Formula & Case & Functional & Remark & Effective d$_{33}$ of a film clamped by its substrate, along the film normal [pm/V] \\
\hline
wurtzite AlN with In on 33.3% of the cation sites & (0001) film at +3% biaxial strain, one quasi-random Al32In16N48 cell, single domain & LDA & the same calculation in r2SCAN+rVV10 missed its lab check & 7.38 \\
wurtzite AlN with Mg on 16.7% of the cation sites and Si on 16.7% of the cation sites & (0001) film at 0% biaxial strain, one quasi-random Al32Mg8Si8N48 cell, single domain & PBEsol & the same calculation in r2SCAN+rVV10 missed its lab check & 4.72 \\
wurtzite Al$_{0.67}$Sc$_{0.33}$N containing 8.33 at.% yttrium relative to total cations & (0001) film, -1% epitaxial strain, one Al$_{28}$Sc$_{16}$Y$_{4}$N$_{48}$ SQS supercell, single-domain state & r²SCAN & the same calculation in r2SCAN+rVV10 missed its lab check & 10.09 \\
polar o-HfO$_{2}$ with 6.25% of the cations replaced by Mg and 3.12% of the O sites left vacant as compensation & ε$_{biax}$ = +2%, (001) film, one Hf$_{30}$Mg$_{2}$O$_{62}$ SQS, monodomain, axes: 1 long, 3 along P (P = 0 in fluorite) & PBEsol & not checked against measurements & -3.93 \\